According to r²SCAN, IrTa2Ti2 [I4/mmm] (remark: metallic, and in good metals electrons carry most of the heat) has a ratio of bulk modulus to shear modulus of 3.60, a longitudinal acoustic velocity of 4.48 km s⁻¹, a S-wave velocity VS of 2.02 km s⁻¹, an average sound velocity of 2.28 km s⁻¹, a Debye temperature of 267 K and a glass limit of κ_lat of 0.74 W/m·K. According to r²SCAN, ZnAuNiNb [P4mm] has a per-atom electron population of the occupied Nb(4d) states of 4.4, an occupied Nb 4d band center relative to the Fermi level of -2.41 eV, a per-atom electron population of the occupied Ni(3d) states of 8.9, an occupied Ni 3d band center relative to the Fermi level of -2.19 eV, a per-atom electron population of the occupied Au(5d) states of 9.7 and an occupied Au 5d band center relative to the Fermi level of -5.33 eV. According to r2SCAN+rVV10, BiEuLi [Pnma] has a ⟨V_Bader⟩(Li) of 4.0 Å3, a ⟨V_Bader⟩(Eu) of 23.7 Å3 and a ⟨V_Bader⟩(Bi) of 53.5 Å3. According to r²SCAN, In4Eu [C2/m] has a calculated E_gap of 0.0 eV. According to r²SCAN, Zn4Ni15Hf [P4/mmm] has a calculated E_gap of 0.0 eV. At the r2SCAN+rVV10 level, DySbI6 [C2] shows an electron effective mass at 5° from [101] of 0.58 m₀, an electron effective mass along [010] of 2.2 m₀ and an electron effective mass at 4° from [10−1] of 3.3 m₀. At the r2SCAN+U level, VYBaO4 [Pnma] shows a mean net atomic charge of Ba from Bader analysis of 1.55 e, a mean net atomic charge of Y from Bader analysis of 2.18 e, a mean net atomic charge of V from Bader analysis of 1.88 e and a mean net atomic charge of O from Bader analysis of -1.40 e. At the r2SCAN + SOC level, P4O8 (phosphorus tetroxide) [C2/c] shows a r2SCAN+SOC band gap of 4.62 eV. According to r²SCAN, Rh3YGe2 [P6_3/mmc] has an average interband ε₂ between 800 and 2500 nm of 24. At the r²SCAN level, Sn3Zr5 [P6_3/mcm] shows a plasma frequency ωp of 2.46 eV, a root mean square (RMS) electron velocity on the Fermi surface of 3.41 ×10⁵ m/s, a resistivity–mean free path product (ρλ) of 29.5 ×10⁻¹⁶ Ω m², a lowest Drude plasma frequency of 2.10 eV, a max. plasma freq. of 3.07 eV and a ρ × λ (best axis) of 20.1 ×10⁻¹⁶ Ω m². At the r²SCAN level, CrMo14W [P4/mmm] shows a tungsten site moment of 0.09 μ_B and a chromium site moment of 1.23 μ_B. According to r2SCAN+rVV10, TlAs4O6I [P6/mmm] has a calculated minimum direct band gap of 3.64 eV and a calculated electronic band gap Eg with SOC included of 2.93 eV. According to r2SCAN+rVV10, (H3O)HSO4 (sulfuric acid monohydrate) [P2_12_12_1] has a NN H–O separation of 0.99 Å and a NN S–O separation of 1.45 Å. According to r2SCAN shifted to the HSE06 gap, LaTaN3 [P21/c] has a refractive index n along [010] at λ = 589 nm of 3.26, a refractive index approximately perpendicular to (001) at a wavelength of 589 nm of 3.55 and a refractive index at 589 nm for light polarized at 6° to a of 3.73. At the r²SCAN level, FeMn3W2 [R-3m] shows a largest sphere-integrated spin magnetic moment of 2.32 μ_B. According to r2SCAN+rVV10, TaBaKS4 [P2_1/m] has a ⟨V_Bader⟩(K) of 22.2 Å3, a ⟨V_Bader⟩(Ba) of 26.9 Å3, a ⟨V_Bader⟩(Ta) of 14.4 Å3 and a ⟨V_Bader⟩(S) of 35.6 Å3.